Calculated properties

pyrochlore Sm<sub>2</sub>Ti<sub>2</sub>O<sub>7</sub> was studied in r2SCAN (remark: has imaginary modes), where its softest phonon mode frequency (negative if unstable) equals -35 cm^-1 and its max. phonon frequency equals 784 cm^-1. monoclinic HfMo<sub>2</sub>O<sub>8</sub> (space group C2/c) was studied in r2SCAN, where its √⟨u²⟩ per Cartesian component for Hf at 0 K equals 0.028 Å, its √⟨u²⟩ per Cartesian component for Mo at 0 K equals 0.034 Å and its √⟨u²⟩ per Cartesian component for O at 0 K equals 0.060 Å. Co1 O5 Zn4 (space group P3m1) was studied in r2SCAN+U, where its volume equals 11.8 Å^3/atom. Within r2SCAN, Ga5P3Se3 (space group Pmm2) is found to have an rms displacement of Se along the a axis at 298 K of 0.110 Å, an rms displacement of Se along the b axis at 298 K of 0.093 Å and a u<sub>rms</sub> of Se along c at 298 K of 0.093 Å. Within r2SCAN, N2 O1 Sr1 W1 (space group P1) (remark: signs depend on the cell's orientation) is found to have a d21 coefficient of -10.6 pC/N, a d22 coefficient of 18.9 pC/N, a d23 coefficient of -0.2 pC/N, a d24 coefficient of -42.9 pC/N, a d25 coefficient of -4.6 pC/N and a d26 coefficient of -5.4 pC/N. Cr1 Ga1 O3 (space group C2/c) was studied in r2SCAN+U, where its NN Ga–O separation equals 1.82 Å and its NN Cr–O separation equals 1.93 Å. Within r2SCAN, Fe2 La1 P2 (space group I4/mmm) is found to have a u<sub>rms</sub> of La along c at 298 K of 0.086 Å, an rms vibrational amplitude of lanthanum in a direction perpendicular to c at 298 K of 0.078 Å, a u<sub>rms</sub> of Fe along c at 298 K of 0.090 Å, an rms vibrational amplitude of iron in a direction perpendicular to c at 298 K of 0.072 Å, a u<sub>rms</sub> of P along c at 298 K of 0.087 Å and an rms vibrational amplitude of phosphorus in a direction perpendicular to c at 298 K of 0.078 Å. Free carriers (electrons) in Ba1 Ca2 O8 V2 (space group R-3) was studied in r2SCAN + SOC (remark: The electrons are so heavy that they may hop rather than move in bands, which the calculation assumes), where its thermoelectric power at 300 K and a carrier density of 1e+18 cm⁻³ equals -776 μV/K, its thermoelectric power at 300 K and a carrier density of 1e+19 cm⁻³ equals -578 μV/K, its thermoelectric power at 300 K and a carrier density of 1e+20 cm⁻³ equals -380 μV/K and its thermoelectric power at 300 K and a carrier density of 1e+21 cm⁻³ equals -182 μV/K. Within r2SCAN, Au1 Na3 S2 (space group R-3c) is found to have an energy above hull (E<sub>hull</sub>) of 0.0 meV per atom, an E<sub>coh</sub> of 3.16 eV per atom, a D<sub>calc</sub> of 3.95 g/cm³ and a formation energy with SOC of -1.059 eV per atom. Within r2SCAN, D024 TiPd3 (space group P63/mmc) is found to have an unscreened plasma frequency of 2.3 eV, a root mean square electron velocity on the Fermi surface of 0.29 ×10⁶ m/s, a density of states at the Fermi level for both spins of 0.37 per eV per atom, an Eliashberg coupling constant λ of 0.22, an electron-phonon coupling parameter for transport of 0.22 and a phonon energy at which the cumulative transport electron-phonon coupling reaches half its total of 19 meV. Within r2SCAN+rVV10, KNaSe (space group Pnma) (at 300 K) is found to have a frequency at 50% cumulative lattice thermal conductivity of 47 cm^-1 and a frequency at 90% cumulative lattice thermal conductivity of 98 cm^-1. Free carriers (electrons) in Te1 Zn1 (space group P6<sub>4</sub>22) was studied in r2SCAN + SOC (remark: The undoped crystal's own electrons and holes change the coefficient by 10 μV/K or more up to 10¹⁸ per cm³ at 900 K, and the second set's often at heavier doping and lower temperature too. Those values hang on the gap, and on giving electrons and holes the same relaxation time. r2SCAN usually makes a gap too narrow. HSE06 gives these bands a gap of 1.28 eV), where its maximum power factor divided by relaxation time at 600 K with a Seebeck coefficient magnitude of at least 100 μV/K equals 17 ×10¹⁰ W/(m K² s) and its maximum power factor divided by relaxation time at 900 K with a Seebeck coefficient magnitude of at least 100 μV/K equals 41 ×10¹⁰ W/(m K² s). Within r2SCAN, LaGaO3 (space group Imma) is found to have a Froehlich coupling parameter of the electron polaron of 1.72, a conduction-band polaron binding energy of 117 meV, a polaron-renormalized electron effective mass of 0.61 m_0 and a mean longitudinal optical phonon energy of 67 meV. Ag2 Ga1 In1 Te4 (space group I-4) was studied in HSE06 + SOC, where its intrinsic electron or hole concentration at 600 K equals 1e+15 cm⁻³ and its intrinsic electron or hole concentration at 900 K equals 4.5e+16 cm⁻³. Within r2SCAN+rVV10, As1 Ba2 Mg1 P1 (space group Cmc2<sub>1</sub>) (temp. 600 K) is found to have a percentage ratio of third-order to harmonic forces under classical thermal sampling of 26, a four-phonon percentage of the total scattering rate of heat-carrying phonons of 9 and a coherence contribution to lattice thermal conductivity in percent of 10. Dy2 Eu1 S4 (space group Pnma) was studied in r2SCAN, where its per cent change in a-axis length for a unit-cell volume change of 1 per cent equals 0.54, its percent change in lattice parameter b per 1% change in volume equals 0.21 and its percent change in lattice parameter c per 1% change in volume equals 0.24. Within r2SCAN+rVV10, Bi2 Cs3 (space group C2/c) is found to have a max. phonon frequency of 128 cm^-1, a first moment of the normalized phonon density of states of 50 cm^-1, a Debye temp. (from avg. phonon frequency) of 96 K, a widest gap in the phonon density of states of 42 cm^-1, a phonon zero-point energy E<sub>ZP</sub> of 9.4 meV per atom and a constant-volume specific heat capacity at 298 K of 0.152 J/(g K). Within r2SCAN + SOC, holes in the valence band of S3 Ta1 (space group P2<sub>1</sub>/m) (remark: The undoped crystal's own electrons and holes change the coefficient by 10 μV/K or more up to 10¹⁹ per cm³ at 300 K, up to 10²⁰ at 600 K and up to 10²⁰ at 900 K, and the second set's often at heavier doping and lower temperature too. Those values, of which some even have their sign reversed, hang on the gap, and on giving electrons and holes the same relaxation time. r2SCAN usually makes a gap too narrow. HSE06 gives these bands a gap of 0.49 eV) is found to have a thermoelectric power at 300 K and a carrier density of 1e+18 cm⁻³ of 97 μV/K, a thermoelectric power at 300 K and a carrier density of 1e+19 cm⁻³ of 360 μV/K, a thermoelectric power at 300 K and a carrier density of 1e+20 cm⁻³ of 223 μV/K and a thermoelectric power at 300 K and a carrier density of 1e+21 cm⁻³ of 67 μV/K. M'-type YTaO<sub>4</sub> was studied in r2SCAN (remark: without LO-TO splitting), where its highest Γ-point phonon frequency equals 815 cm^-1. In experiments on it, the highest zone-centre phonon is 818 cm⁻¹ (M' (modified monoclinic), powder, Raman-active modes only, Raman spectroscopy). Within r2SCAN + SOC, holes in the valence band of Hg1 Se2 Zn1 (space group Pmn2<sub>1</sub>) (remark: The undoped crystal's own electrons and holes change the coefficient by 10 μV/K or more up to 10¹⁹ per cm³ at 600 K and up to 10¹⁹ at 900 K, and the second set's often at heavier doping and lower temperature too. Those values, of which some even have their sign reversed, hang on the gap, and on giving electrons and holes the same relaxation time. r2SCAN usually makes a gap too narrow. HSE06 gives these bands a gap of 0.82 eV) is found to have a thermoelectric power at 900 K and a carrier density of 1e+18 cm⁻³ of -120 μV/K, a thermoelectric power at 900 K and a carrier density of 1e+19 cm⁻³ of 225 μV/K, a thermoelectric power at 900 K and a carrier density of 1e+20 cm⁻³ of 252 μV/K and a thermoelectric power at 900 K and a carrier density of 1e+21 cm⁻³ of 107 μV/K. P1 S1 Se2 Y4 (space group P2/m) was studied in r2SCAN, where its phonon energy at 50% accumulation of the 77 K electrical resistivity equals 15 meV. Ca1 Co1 Ir1 Si2 (space group I-4m2) was studied in r2SCAN, where its unscreened plasma frequency equals 4.3 eV, its root mean square electron velocity on the Fermi surface equals 0.62 ×10⁶ m/s, its ħω_ln equals 25 meV, its α²F(ω)/ω-weighted RMS phonon energy equals 31 meV, its Eliashberg function moment 2∫ω α²F(ω) dω equals 190 meV² and its phonon energy at which the cumulative electron-phonon coupling λ(ω) reaches half its total equals 24 meV. Within r2SCAN, Ga 2p core-level photoemission in Ga1 In1 O4 Zn1 (space group R3m) (reference: gallium, in space group 64) is found to have a core-electron binding energy (CEBE) measured from the VB top of 1115.90 eV, a XPS binding energy shift of -0.50 eV, an initial-state contribution to the core-level shift of -2.60 eV and a final-state contribution to the core-level shift of 2.10 eV. MgNb4O10 (space group P1) was studied in HSE06 + SOC, where its electrical conductivity per relaxation time σ/τ of the undoped material at 600 K equals 7.7e-05 ×10¹⁸ per Ω m s and its electrical conductivity per relaxation time σ/τ of the undoped material at 900 K equals 0.0072 ×10¹⁸ per Ω m s.